Crystal; Symmetry; Case; Theory; Remark; Result
CrCl₃⁻ formation by electron attachment to gas-phase CrCl₄ with loss of a neutral chlorine atom; -; -; PBE0-D3(BJ)//ωB97X-D3(BJ); not checked against measurements; reaction threshold energy from thermochemistry at 0 K -1.19 eV
the gas-phase dissociative ionization e⁻ + isoprene → CH2CHCCH2⁺ + CH3 + 2 e⁻; -; parent molecule: 2-methyl-1,3-butadiene; ωB97M-V//ωB97X-D3(BJ); -; reaction threshold energy from thermochemistry at 0 K 11.23 eV
gas-phase reaction BMe2(NiPr2) → BHMe2 + iPrN=CMe2; -; -; ωB97M(2)//PBE0-D3(BJ); not checked against measurements; Δ‡H at 298 K (one step) 205.9 kJ/mol
bare W(110); -; "Cl atom (in Cl3W; bonded to W) of reacted WCl5 (split into Cl3W (on W) and 2 × Cl (on W)), coverage 0.88 per nm²"; PBEsol ΔSCF on r2SCAN+rVV10 geometries; "not checked against measurements; other products may be lower"; ΔBE(Cl 2p3/2) vs. Cl bonded to H in HCl(g) (adsorbate-free surface work function Φ added) -4.55 eV
Ti; P63/mmc; B trapped at a vacancy, B next to 12 Ti, including the vacancy's formation, B taken from α-rhombohedral B; r²SCAN; not checked against measurements; E_sol (no ZPE) 0.85 eV
gaseous SiF2ClI; -; name: chlorodifluoroiodosilane; binary-encounter-Bethe (BEB) theory on Hartree-Fock orbitals with an ωB97M-V threshold; not checked against measurements; "total cross section for ionization by electron impact at 12 eV 0.550 Å²; total cross section for ionization by electron impact at 15 eV 1.83 Å²; total cross section for ionization by electron impact at 20 eV 4.20 Å²; total cross section for ionization by electron impact at 30 eV 7.81 Å²; total cross section for ionization by electron impact at 50 eV 10.8 Å²; total cross section for ionization by electron impact at 70 eV 11.4 Å²"
parallel heterobilayer of PtSe₂ on HfSe₂ with AbC AbC stacking; -; sites lettered from the bottom, anions in capitals, strained to a common lattice; LDA; not checked against measurements; "vertical separation between the closest atomic planes of neighboring layers 2.724 Å; Δφ (electrostatic potential in vacuum, above minus below) -84.5 mV; in-plane rigid-layer mode frequency 20.7 1/cm; interlayer breathing mode frequency in the rigid-layer approximation 30.7 1/cm"
wurtzite-type AlN with boron substituted on 4.17% of the cation sites; -; (0001) film at -2% biaxial strain, one quasi-random Al46B2N48 cell; r²SCAN; not checked against measurements; stiffened longitudinal acoustic velocity along c 11.69 km/s
H_i defect in amorphous In-Ga-Zn oxide, cation ratio In:Ga:Zn = 5:1:6; -; charge -1, with H bonded to Zn at 1.64 Å, In at 2.02 Å, and 2.71 Å from the nearest O; r²SCAN; "a learned potential made the glass; this method's wavenumbers just missed their lab check"; "highest harmonic wavenumber of H 1490 1/cm; Bader charge of H -0.43 e"
the reaction Ru(PhEt)* → Ru* + PhEt* on Ru(0001); -; PhEt: ethylbenzene; harmonic transition-state theory on optB88-vdW//rev-vdW-DF2; "the same calculation in rev-vdW-DF2 missed its lab check on barriers; DFT didn't follow the whole path"; "log10 of the forward rate constant in s⁻¹ at 200 °C 2.8; log10 of the forward rate constant in s⁻¹ at 300 °C 4.3; log10 of the forward rate constant in s⁻¹ at 400 °C 5.4; lg(k_rev/s⁻¹) at 300 °C, site-normalised, unit coverages 2.5"
hydroxylated α-Al2O3(0001), with 15.3 bridging OH per nm²; -; band of the umbrella of CH3 bonded to Si (3 modes per cell) at the reacting site after the step O-H* + SiMe3Cl → O-SiMe3* + HCl, 1.4 nm² cell; r2SCAN+rVV10; "not checked against measurements; the product may have lower forms"; IR intensity per cell with the field normal to the surface 31 km/mol
AlH2(N(CH3)2) adsorbed on Al-terminated θ-CuAl2(001); -; -; detailed balance with unit sticking on rev-vdW-DF2; "this method missed its lab check on binding energies; some starts fell apart, so it may be short-lived"; "log10(kd/s⁻¹) for desorption at 200 °C -5.3; log10(kd/s⁻¹) for desorption at 300 °C -1.2; log10(kd/s⁻¹) for desorption at 400 °C 1.6"